Calculated properties

Cd3ZnTe4 (P-4m2) | PET-OMAD-S (machine-learned potential) | elastic stiffness c44 22.03 GPa | Poisson's ratio from the Hill-averaged bulk and shear moduli 0.334 | isotropic aggregate VP 3.286 km/s | transverse acoustic velocity vT in polycrystalline form 1.639 km/s | Debye characteristic temperature from elastic data 171.4 K
rhombohedral YCdInO₄ (R3m) | MACE-MPA-0 (machine-learned potential) | elastic stiffness c44 25.90 GPa | Poisson's ratio from the Hill-averaged bulk and shear moduli 0.397 | isotropic aggregate VP 5.301 km/s | transverse acoustic velocity vT in polycrystalline form 2.193 km/s | Debye characteristic temperature from elastic data 295.3 K
tetragonal AgZn₂InSe₄ (I-42m) | PET-MAD-S 1.6 (machine-learned potential) | elastic stiffness c44 27.59 GPa | Poisson's ratio from the Hill-averaged bulk and shear moduli 0.338 | isotropic aggregate VP 3.835 km/s | transverse acoustic velocity vT in polycrystalline form 1.899 km/s | Debye characteristic temperature from elastic data 216.4 K
Ta3Au2 (I4/mmm) | SevenNet-l3i5 (machine-learned potential) | elastic stiffness c44 50.27 GPa | Poisson's ratio from the Hill-averaged bulk and shear moduli 0.404 | isotropic aggregate VP 3.673 km/s | transverse acoustic velocity vT in polycrystalline form 1.476 km/s | Debye characteristic temperature from elastic data 189.8 K
tetragonal WFe₂Ni (P4/mmm) | PET-OMat-S (machine-learned potential) | elastic stiffness c44 176.6 GPa | Poisson's ratio from the Hill-averaged bulk and shear moduli 0.244 | isotropic aggregate VP 5.332 km/s | transverse acoustic velocity vT in polycrystalline form 3.103 km/s | Debye characteristic temperature from elastic data 450.9 K
rhombohedral Al₅As₃Sb₂ (R3m) | PET-MAD-S 1.6+D3(BJ) (machine-learned potential) | elastic stiffness c44 31.06 GPa | Poisson's ratio from the Hill-averaged bulk and shear moduli 0.268 | empirical-model Hv 5.115 GPa | isotropic aggregate VP 5.173 km/s | transverse acoustic velocity vT in polycrystalline form 2.913 km/s | Debye characteristic temperature from elastic data 329.6 K
trigonal SrCuO₆I (P312) | SevenNet-0+D3(BJ) (machine-learned potential) | elastic stiffness c44 38.51 GPa | Poisson's ratio from the Hill-averaged bulk and shear moduli 0.328 | isotropic aggregate VP 5.092 km/s | transverse acoustic velocity vT in polycrystalline form 2.575 km/s | Debye characteristic temperature from elastic data 358.1 K
tetragonal BaCo₂B₂ (I4/mmm) | MACE-MPA-0 (machine-learned potential) | elastic stiffness c44 30.26 GPa | Poisson's ratio from the Hill-averaged bulk and shear moduli 0.243 | isotropic aggregate VP 4.878 km/s | transverse acoustic velocity vT in polycrystalline form 2.841 km/s | Debye characteristic temperature from elastic data 375.8 K
cubic TiIrZnAl (F-43m) | GGA-PBEsol | elastic stiffness c44 119.6 GPa | Poisson's ratio from the Hill-averaged bulk and shear moduli 0.373
rhombohedral Na₂Li₂CaP₂ (R-3m) | PET-MAD-S 1.6 (machine-learned potential) | elastic stiffness c44 30.66 GPa | Poisson's ratio from the Hill-averaged bulk and shear moduli 0.172 | isotropic aggregate VP 6.388 km/s | transverse acoustic velocity vT in polycrystalline form 4.022 km/s | Debye characteristic temperature from elastic data 489.4 K
cubic NiIr₇ (Fm-3m) | GGA-PBEsol | elastic stiffness c44 256.4 GPa | highest spin magnetic moment among all atomic sites 0.888 Bohr magnetons | Poisson's ratio from the Hill-averaged bulk and shear moduli 0.255 | isotropic aggregate VP 5.512 km/s | transverse acoustic velocity vT in polycrystalline form 3.162 km/s | Debye characteristic temperature from elastic data 436.7 K
tetragonal MgNb₂Rh₃ (P4/mmm) | HSE | elastic stiffness c44 83.94 GPa | Poisson's ratio from the Hill-averaged bulk and shear moduli 0.366
tetragonal LaMn₂Ga₂ (I4/mmm) | MACE-MPA-0 (machine-learned potential) (remark: not the ground state) | elastic stiffness c44 36.30 GPa | Poisson's ratio from the Hill-averaged bulk and shear moduli 0.307 | isotropic aggregate VP 4.062 km/s | transverse acoustic velocity vT in polycrystalline form 2.145 km/s | Debye characteristic temperature from elastic data 263.7 K
rhombohedral KIrSe₂ (R3m) | PET-OMat-S (machine-learned potential) | elastic stiffness c44 21.84 GPa | Poisson's ratio from the Hill-averaged bulk and shear moduli 0.264 | isotropic aggregate VP 3.716 km/s | transverse acoustic velocity vT in polycrystalline form 2.105 km/s | Debye characteristic temperature from elastic data 242.8 K
tetragonal Sn₃Ge₂Si (I-4m2) | GGA-PBEsol | elastic stiffness c44 40.73 GPa | Poisson's ratio from the Hill-averaged bulk and shear moduli 0.253 | empirical-model Hv 4.922 GPa | isotropic aggregate VP 4.343 km/s | transverse acoustic velocity vT in polycrystalline form 2.497 km/s | Debye characteristic temperature from elastic data 271.8 K
hexagonal Zr₂GeN (P6₃/mmc) | SevenNet-l3i5 (machine-learned potential) | elastic stiffness c44 77.38 GPa | Poisson's ratio from the Hill-averaged bulk and shear moduli 0.342 | isotropic aggregate VP 6.173 km/s | transverse acoustic velocity vT in polycrystalline form 3.022 km/s | Debye characteristic temperature from elastic data 401.8 K